Task: estimate the r2SCAN ΔSCF on r2SCAN+rVV10 geometries result for a Hf atom (in C6H17HfN3; bonded to 3 N and C, and to 2 O of the surface) of the adsorbed product of the step O-Hf(NMe2)3* + O → O-Hf(NMe2)2(NMeCH2)* + OH (earlier: Hf(NMe2)4 binds at O-H and loses NMe2 as HNMe2) on hydroxylated monoclinic HfO₂(1̄11) surface (2.3 terminal OH/nm², 2.3 bridging OH/nm²) (adsorbate coverage of 0.76 per nm²) (remark: not checked against measurements; the product may have lower forms; less sure for a transition metal in a compound).
Answer: ΔE_b(Hf 4f7/2) with respect to Hf with 4 N nearest neighbors in gaseous Hf[N(CH3)2]4 0.39 eV, ΔBE_initial(Hf 4f7/2) vs. Hf bonded to 4 N in gaseous Hf(NMe2)4 1.34 eV and final-state part of the Hf 4f7/2 CLS vs. Hf bonded to 4 N in gas-phase TDMAH -0.95 eV